Crystal & System & Functional & Remark & Minimum P–Al separation [Å] & Minimum P–Sc separation [Å] & QTAIM (Bader) atomic charge of the P solute [e] & Additional expansion perpendicular to the boundary plane vs. the clean boundary [Å] \\
\hline
P substituting for Sc at the Σ11 (113)[1-10] symmetric tilt grain boundary in L12 Al3Sc & 1.81 solute atoms per nm² & r²SCAN & the solute changed the boundary's structure & 2.47 & 2.80 & -2.04 & -0.12 \\